Computed values

Q: What does DFT (r2SCAN) give for NaLiMg2I6 (sodium lithium magnesium iodide) (space group Cm, No. 8)?
A: The calculated band gap is 3.98 eV.